compound	space group	method	lowest zone-center optical phonon frequency (negative if imaginary) [1/cm]
Al2FePd	P4/mmm, tetragonal	PBEsol	148.0